Q: What does DFT-HSE06 give for Zn-substituted polar orthorhombic ZrO2 with Zn on 3.12% of cation sites and 1.56% of the O sites vacant to compensate it (stress-free, one quasi-random Zr31ZnO63 cell, single domain, axis 1 the long one and 3 along the polarization as counted from fluorite) (remark: not checked against measurements)?
A: The e33 is -1.23 C m⁻², the e31 is -1.91 C m⁻², the e32 is -1.78 C m⁻², the e15 is -0.28 C m⁻² and the e24 is 0.61 C m⁻².

Q: What does r2SCAN+rVV10 give for a 5-atom ruthenium cluster on the α-cristobalite SiO2(101) surface functionalized with 4.9 Si-CH3 groups/nm² (lowest heaped or upright form)?
A: The closest Ru···Ru contact within the cluster is 2.24 Å, the shortest distance to a surface H atom is 1.94 Å, the total Bader charge of the cluster is 0.10 e, the μ_spin(cluster), Hirshfeld is 2.0 μB and the E_adh (vs. isolated cluster at its as-adsorbed geometry, positive if bound) is 1.89 eV.

Task: estimate the LC-ωPBE-D3(BJ)/SMD//B3LYP-D4 with no outer waters result for the aqueous conversion of [Cu(C2H8N2)(OH)] (distorted T-shaped, singlet, ligand bound by 2 amine N) to [Cu(C2H8N2)(OH)] (linear, singlet, ligand bound by 1 amine N) (ligand, in any protonation state: ethylenediamine) (remark: not checked against measurements).
Answer: standard Gibbs free energy change at 25 °C 0.7 kJ/mol

Task: estimate the DFT-HSE06 result for a nearest-neighbor v_Ge–v_Ge pair in diamond-cubic Ge (at the measured lattice, charge -3, spin 1/2, about C1 symmetry, nucleus: Ge with 3 Ge at 2.48 to 2.52 Å, 3.29 Å from the atom with the most spin) (remark: probably depends on the cell's size; sensitive to the k-mesh).
Answer: net spin within the atom's Voronoi cell 0.151 electrons, PAW-sphere s spin population of the atom 0.035 electrons, l = 1 component of the spin population in the atom's PAW sphere 0.057 electrons and Nd↑ − Nd↓ in the atom's PAW sphere 0.001 electrons

Q: What does r2SCAN+rVV10 give for Hf/Ta(110) (single adatom) (remark: this method missed its lab check on metal adatoms)?
A: The ΔE_ads from the free atom (negative = exothermic) is -6.086 eV.

Q: What does transition-state theory on optB88-vdW//r2SCAN+rVV10 give for tetrakis(dimethylamido)zirconium adsorbed on a full inhibitor layer of bis(dimethylamino)dimethylsilane (bound by SiMe2(NMe2)2 + H* → SiC4H12N* + C2H7N; 2.3 per nm²), less one molecule per cell, on hydroxylated monoclinic ZrO2(-111) with 4.5 bridging OH nm⁻² (1.33 nm² cell, gas at 10 Pa) (remark: not checked against measurements; with estimated vibrations)?
A: The log10(equilibrium coverage) of the molecularly adsorbed species at 250 °C, as a fraction of sites and with reactions neglected is -2.1.

Task: estimate the harmonic transition-state theory on optB88-vdW//rev-vdW-DF2 result for the reaction Ti(N(CH3)2)2* → Ti(N(CH3)2)* + N(CH3)2* on Al-terminated Al3Ti(110) (remark: the same calculation in rev-vdW-DF2 missed its lab check on barriers; the program warned about an electronic state).
Answer: common logarithm of the rate constant of the back reaction in s⁻¹ per site, at 300 °C and unit coverages 9.7

Q: What does DFT-r2SCAN give for the In-Pt pair (In on Ag's site and Pt on Ag's site) in Ag [Fm-3m, #225] (108-site supercell, 5.03 Å apart, on lattice sites 5.03 Å apart, sharing 2 host neighbours) (remark: this method missed its lab check on indium's pairs in Cu and Ag; may not be converged with the k-mesh)?
A: The pair binding energy (positive when binding is favorable) is -0.010 eV.

Q: What does DFT-r2SCAN give for an O atom (bonded to 1 In, 1 Ga and 2 Zn; 2.82 Å from the defect) at interstitial H (charge +1; as a hydroxyl; nearest metals Zn at 2.2 Å, Zn at 2.4 Å, Zn at 2.4 Å, Ga at 2.6 Å and Zn at 2.8 Å) in amorphous In-Ga-Zn oxide (In:Ga:Zn = 1:3:6) (remark: such values missed their lab check; a learned potential made the glass; includes a lasting rearrangement of the glass)?
A: The ¹⁷O quadrupolar coupling constant C_Q is 2.51 MHz and the ηQ is 0.83.

Q: What does r2SCAN+rVV10 give for one Ru atom on defect-free freestanding single-layer 1H-MoS2 (where it lands)?
A: The Bader partial charge of ruthenium is 0.43 e, the Hirshfeld spin moment of Ru is 1.29 μB, the total spin magnetic moment is 2 μB, the nearest-neighbor Ru–S distance is 2.24 Å and the nearest-neighbor Ru–Mo distance is 2.70 Å.

Task: estimate the DFT-HSE06 result for S_ad on free-standing ML h-BN (remark: not checked against measurements).
Answer: ΔHf for q = 0 with α-S as the reservoir 2.26 eV

Q: What does PBE0-D3(BJ)//ωB97X-D3(BJ) give for the reactant complex of the gas-phase reaction Hf(CH3O)(MeCp)2(CH3) + SiH3OH → Hf(OSiH3)(MeCp)2(CH3) + CH3OH (singlet; second reactant: a molecular model of a lone silanol, in its smallest model; surface modeled: silica) (remark: not checked against measurements)?
A: The relative enthalpy at 298 K (vs. separated reactants) is -38.5 kJ/mol.

Q: What does DFT-r2SCAN give for an O atom (bonded to 1 In and 2 Ga; 3.23 Å from the defect) at interstitial H (charge -1; as H on metal; nearest metals In at 1.9 Å, In at 2.1 Å, Ga at 3.1 Å, Zn at 3.3 Å and Zn at 3.5 Å) in amorphous InGaZnO4 of low density (5.24 g/cm³) (remark: not checked against measurements; a learned potential made the glass; usually not the lowest form at this charge; without the cell's charged background, about 0.2 eV higher per unit of positive charge; with the core hole its sign may differ)?
A: The initial-state O 1s core-level binding energy shift relative to the O average in the defect-free film is -0.15 eV and the initial-state contribution to the O 1s binding energy shift, referenced to the same atom with no defect present is -0.06 eV.

Task: estimate the rev-vdW-DF2 result for MoOF4 adsorbed on the Mo (321) facet (remark: this method missed its lab check on binding energies; some starts fell apart, so it may be short-lived).
Answer: ΔG_ads (harmonic approximation, 200 °C, 10 Pa) -3.06 eV, ΔG_ads (harmonic approximation, 300 °C, 10 Pa) -2.79 eV and ΔG_ads (harmonic approximation, 400 °C, 10 Pa) -2.52 eV

Q: What does PBE0-D3(BJ)//ωB97X-D3(BJ) give for the gas-phase reaction Al(CH3CH(CH3)O)(CH3)2 + SiH3NHSiH3 → Al(CH3CH(CH3)O)(N(SiH3)2)(CH3) + CH4 (second reactant: a molecular model of an imide bridge; surface modeled: silicon nitride) (remark: not checked against measurements)?
A: The enthalpy barrier at 298 K with respect to the free reactants on the singlet potential energy surface is 2.4 kJ/mol.

Q: What does transition-state theory on HSE06-D3(BJ)//r2SCAN+rVV10 give for the reaction SnH4(g) → SnH3* + H* (dissociative adsorption; SnH3 goes to the Ge atom and H to the Si atom) at the two atoms of one dimer (bare Si and bare Ge) on clean Si(001)-2×1 (2.36 nm² cell) (remark: r2SCAN+rVV10 missed its lab check on barriers; a barrierless path may exist)?
A: The log10 k (s⁻¹) for barrier crossing from the adsorbed state, 400 °C is 11.6, the log10 k (s⁻¹) for barrier crossing from the adsorbed state, 600 °C is 11.7, the log10 k (s⁻¹) for barrier crossing from the adsorbed state, 800 °C is 11.8 and the log10 k (s⁻¹) for barrier crossing from the adsorbed state, 1000 °C is 11.8.

Task: estimate the LAK on r2SCAN geometries result for an O atom (bonded to 2 In and 2 Zn; 3.86 Å from the defect) at an O vacancy (charge 0; the missing O was bonded to 2 In and 1 Ga; nearest metals In at 2.0 Å, In at 2.4 Å, Ga at 2.6 Å, Zn at 3.1 Å and In at 3.8 Å) in a-In–Ga–Zn–O with cation ratio In:Ga:Zn = 1:1:2 (remark: such values missed their lab check; a learned potential made the glass).
Answer: ¹⁷O quadrupolar coupling constant C_Q 2.85 MHz

Task: estimate the G0W0@r2SCAN on r2SCAN+rVV10 geometries result for the polar o-phase of HfO2 (Pca2₁) ((001) film at +1% biaxial strain) (remark: not checked against measurements).
Answer: calculated Eg 6.45 eV

Q: What does r2SCAN ΔSCF on HSE06 geometries give for the mean line of the regular O atoms inside the amorphous SiO2 in a stack of SiO2 on the Si3N4 substrate (remark: one small model of the interface)?
A: The EB(O 1s) with respect to the VBM of a-Si3N4, calibrated with a single experimental peak is 531.64 eV.

Q: What does r2SCAN+rVV10 give for a free-standing (0001) film of 8 cation layers cut from layered hexagonal (P63/mmc) AlN (indexed on a 3.3 × 3.3 × 4.1 Å cell, bare) (remark: not checked against measurements)?
A: The surface stress component parallel to the 3.29 Å lattice vector (positive = tensile) is 4.65 N/m, the surface stress f⊥ (perpendicular to the 3.29 Å cell edge, positive for tension) is 4.65 N/m and the magnitude of the surface stress fxy (x along the 3.29 Å cell edge) is 0.00 N/m.

Q: What does PBE0-D3(BJ)//ωB97X-D3(BJ) give for the gas-phase protolysis TiI4 + CH3CH(CH3)OH → Ti(CH3CH(CH3)O)I3 + HI (remark: the same calculation in ωB97M-V missed its lab check on activation energies)?
A: The enthalpy barrier at 298 K with respect to the free reactants on the singlet potential energy surface is 5.9 kJ/mol.

Q: What does r2SCAN+rVV10 give for MoO2Cl2 on hydroxylated bixbyite Y2O3(111) with 3.1 bridging OH per nm² (coverage 0.52 per nm², intact) (remark: at best metastable, as a reacted form is lower in r2SCAN+rVV10)?
A: The net charge of the adsorbed species by Bader partitioning is -0.48 e and the adsorption-induced vacuum level shift is 1.04 eV.

Task: estimate the PBEsol on HSE06 geometries result for interstitial O in β-Si3N4 [P63/m] (charge +1, spin 1/2, about C1 symmetry, nucleus: Si with 1 O at 1.66 Å and 3 N at 1.68 to 1.70 Å, 2.73 Å from the atom with the most spin) (remark: the isotropic part lacks core polarization).
Answer: A_iso(²⁹Si) -38.3 MHz and silicon-29 dipolar hyperfine coupling constant (A∥ − A_iso)/2 -3.85 MHz

Task: estimate the RPBE//rev-vdW-DF2 result for the reaction Ti(cyclo[CCHCHCHCH])Cl3* → TiCl3* + cyclo[CCHCHCHCH]* on Si-terminated C54-TiSi2(111) (remark: this method puts whole depositions too far uphill; the surface itself rearranges).
Answer: surface reaction energy ΔE, each adsorbate in its own cell 0.76 eV